HSE06 with spin–orbit coupling predicts that hole carriers in Pb2TiO4 (Pnma, No. 62) has a Seebeck coefficient α for a doping density of 1e+18/cm³ at 600 K of 697 μV/K, a Seebeck coefficient α for a doping density of 1e+19/cm³ at 600 K of 499 μV/K, a Seebeck coefficient α for a doping density of 1e+20/cm³ at 600 K of 303 μV/K and a Seebeck coefficient α for a doping density of 1e+21/cm³ at 600 K of 124 μV/K. r²SCAN with spin–orbit coupling gives holes in B6P (R-3m) a Seebeck coefficient α for a doping density of 1e+18/cm³ at 600 K of 731 μV/K, a Seebeck coefficient α for a doping density of 1e+19/cm³ at 600 K of 533 μV/K, a Seebeck coefficient α for a doping density of 1e+20/cm³ at 600 K of 336 μV/K and a Seebeck coefficient α for a doping density of 1e+21/cm³ at 600 K of 147 μV/K.